{"formula": "tetragonal LiCuO", "sg": "I4/mmm, tetragonal", "xc": "DFT-r2SCAN", "bulk modulus B [GPa]": 80}
{"formula": "monoclinic Ag3PdF6", "sg": "P21/c, monoclinic", "xc": "DFT-r2SCAN", "remark": "with most of the surface rearranged", "crystal elongation from the Wulff construction": 1.029, "Wulff shape flatness": 1.03, "Wulff-shape surface energy Σγ_hkl A_hkl/ΣA_hkl [J m⁻²]": 0.43, "formation energy ΔE_f for a 5 nm crystallite [eV atom⁻¹]": -1.273, "equilibrium morphology sphericity": 0.95}